DFT results

With HISS + transition-state theory with r2SCAN prefactors, we obtain for H_i in amorphous In2O3 (sample average) (remark: a learned potential made the glass; the activation energy is too high, to judge by measurements) an Arrhenius activation energy of the defect diffusivity (q = +1, 100–400 °C) of 1.31 eV.
With PBEsol on HSE06 geometries, we obtain for an iron dopant on a hafnium site in monoclinic HfO2 (space group P2_1/c) (charge -1, spin 5/2, about C1 symmetry, nucleus: Fe with 6 O at 1.96 to 2.30 Å, part of the defect and with the most spin) a spin-up minus spin-down electron count in the atom's Voronoi cell of 4.055 electrons.